When the reaction GeH3CH3(g) → GeH2CH3* + H* (dissociative adsorption) at the two atoms of one dimer (bare Si and bare Si) on hydrogen-passivated (2×1) reconstruction of the silicon (001) surface, outside the reaction site (2.36 nm² supercell) is calculated with r2SCAN+rVV10, the r(Ge-Si), bond formed, in the product geometry is 2.39 Å and the r(H-Si), bond formed, in the product geometry is 1.49 Å.

When the gas-phase reaction BEt3 + NH3 → BEt2(NH2) + C2H6 is calculated with CCSD(T)//PBE0-D3(BJ) (remark: not checked against measurements), the enthalpy change of the reaction at 298 K is -127.9 kJ mol⁻¹.

We ran r2SCAN-D4//ωB97X-D3(BJ) on gaseous Fe(CO)4(CNMe) (name: tetracarbonyl(methyl isocyanide)iron) (remark: not checked against measurements; the double hybrid and the other functionals disagree) and found that its IE_v is 7.85 eV, its adiabatic ionization energy is 7.31 eV and its AEA (anion consists of loosely bound fragments) is 0.96 eV.

We ran RPBE on N at the coincidence interface of Ir(111) with Ta-terminated WC-type TaN(0001) (one solute atom per 1.02 nm², matched at 16:13 surface cells, rotated by 13.9°, TaN strained by 2.7% and 2.7%) (remark: not checked against measurements; an idealized interface, with no sites tried inside the TaN) and found that its segregation energy from interstitial solution in bulk iridium to the energetically most favourable site (negative if bound) is -2.83 eV.

When e + CuHCl → Cl + CuH+ + 2e (dissociative ionization, gas phase) is calculated with CCSD(T)//ωB97X-D3(BJ) (remark: not checked against measurements), the E_th (thermochemical, 0 K) is 11.87 eV.

We ran HSE06 ΔSCF on r2SCAN+rVV10 geometries on a surface O atom (bonded to 3 Al; 2.8 Å below the surface's top heavy atom; O-Al 1.76 to 1.85 Å; one of 6 alike) of a-Al2O3 with OH coverage of 7.2 nm⁻² (remark: one small patch, and a learned potential made the glass; the surface is metastable, as it has a lower form) and found that its O 1s core ionization energy (vacuum-level reference, calibrated using one measured peak) is 536.73 eV and its binding energy offset of the oxygen 1s photoemission peak from the substrate's own peak is 0.74 eV.

When the asymmetric 46.4° grain boundary (12 -11 5)/(16 -3 -5) (Σ29) in fcc Rh is calculated with RPBE (remark: not checked against measurements), the GBE is 1.41 J/m².

We ran PBE0-D3(BJ)/SMD//B3LYP-D4 on aq. Br2 oxidation of InCl2(H2O)-SbH2 (In-Sb bond, InSb cluster model) (microsolvated by 3 additional waters, 1 mol/L etchant, concerted oxidation) (remark: this method missed its lab check; the change with temperature is unreliable; rough, as its top isn't a saddle; B3LYP-D4 and ωB97M-V disagree, so the saddle may be misplaced; the metal has fewer neighbors than in many solids, so may react far more easily than its film; the metal may hold too few waters; ωB97M-V's barriers on metals are below measured ones) and found that its log₁₀(k_TST/s⁻¹) per bond (80 °C, [etchant] = 1 M) is 8.8.